According to r2SCAN+rVV10, neutral V_Zn in AlZn [P4/nmm] (32-atom supercell) (remark: doubtful) has a DOS within ~0.4 eV of E_F of 0.334 states/eV per atom.

According to PBEsol, Ru2TaMg [Fm-3m] has a formation energy from the elements of -0.29 eV atom⁻¹.

At the WC level, the Sn2Pb3S3Se2(110) surface [I4mm] (11.8 Å slab) shows an electron affinity of 3.25 eV.

At the r2SCAN+D3(BJ)-ATM level, the Ti3Ta2C5(001) surface [Immm] (7.7 Å slab) shows a calculated bandgap of 0.00 eV.

At the r2SCAN level, the (010) surface of TiCoAs [Pnma] (3.7 Å film) shows a DOS within ~0.2 eV of E_F of 1.049 states/eV per atom.

At the PET-OMat-S (machine-learned potential) level, Pb_Cr (14-fold site) in chromium [Pm-3n] (1 out of 32) shows a ΔE_sub of 3.81 eV.

According to r2SCAN, the Cu5Au6Ni(001) surface [Immm] (11.9 Å slab) has a mean nearest-neighbor separation of 2.640 angstrom, a z_max − z_min of the slab's atomic positions of 10.13 angstrom and a shortest nearest-neighbor distance of 2.609 angstrom.

According to LDA, a neutral Co vacancy in Co8NiB2Si4 [I-42m] (30-atom cell, from the pure elements) (remark: doubtful: it includes the strain energy of another functional's geometry) has a formation energy E_f of 1.54 eV.

At the PBEsol+DMFT level, a neutral Ir vacancy in RuIr3O8 [R-3] (24-atom cell) shows a largest persistent d-electron local moment in the paramagnet of 0.372 Bohr magnetons and a largest instantaneous d-electron local moment of 1.596 Bohr magnetons.

According to r2SCAN, Mn_Zr (6-fold site) in AlZr3C2 MAX phase (1 out of 18) has a ΔE_sub of 4.58 eV.

At the PBEsol level, Pb substituting for Ni in L12 Ni3Fe [Pm-3m] (1 in 24) shows a DOS within ~0.4 eV of E_F of 0.947 states/eV per atom, a spin polarization near E_F of -61.69 % and a maximum site-projected spin moment of 2.858 Bohr magnetons.

According to r2SCAN+SOC, Zn_Ga in InGeGaTe3 [P3m1] (1 out of 4) (remark: doubtful: it includes the strain energy of another functional's geometry) has a ΔE_sub of -0.03 eV.

According to rVV10, neutral V_Te (site 1 of 4) in MoWTi2Te8 [P-6m2] (48-atom supercell, elemental reference states) has a formation energy E_f of 0.97 eV.

At the BLYP+D3 level, Ga2CdGeN4 [I-42m] shows a formation energy from the elements of -0.44 eV atom⁻¹.

At the HSE06 level, the Al5Cu2(101) surface [I4/mmm] (8.3 Å slab) shows a calculated bandgap of 0.00 eV.

According to PBEsol, GaMnIrFe [F-43m] has a calculated bandgap of 0.00 eV.

According to PBEsol, the (001) surface of RuNiAl [Cmcm] (3.8 Å film) has a work function of 4.71 eV.

According to mBEEF, Ga2MgGeN4 [I-42m] has an electron effective mass of 0.20 m₀.

According to r2SCAN, Mn_Ti (12-fold site) in Ga2Ti6P [P-62m] (1 out of 18) has a lattice parameter along the a axis of 6.902 angstrom, a lattice parameter c of 3.398 angstrom, an average bond length at the dopant site (12 nearest neighbors) of 2.771 angstrom and a lattice volume change on a per-atom basis of -1.937 %.

At the PBEsol level, AlB7Sb8 [Imm2] shows a formation energy from the elements of 0.52 eV atom⁻¹.

At the r2SCAN+rVV10 level, Zn substituting for Al (13-fold site) in Mn3Al9Si [P63/mmc] (1 in 18) (remark: doubtful: the moment doesn't fit the electron count, so bands are partly filled on this k-mesh) shows a total magnetic moment per cell of 10.76 Bohr magnetons and a maximum site-projected spin moment of 2.079 Bohr magnetons.

At the HSE06 level, Al_Sn in SnHfO4 [Cmmm] (1 out of 8) shows a calculated widest gap in the density of states around E_F of 4.019 eV and a calculated gap between the highest occupied and lowest unoccupied levels of 0.000 eV.

According to PBEsol, a (110) film of MgIr4 (about 13 Å thick ({210} on the underlying cubic axes), with Ru for the outermost Ir) has a work function of 4.83 eV.

According to HSE06, a neutral Pt vacancy (site 2 of 4) in Zr2Pt9Sn [P4/mmm] (24-atom cell, from the pure elements) (remark: doubtful: it includes the strain energy of another functional's geometry) has a formation energy E_f of 2.38 eV.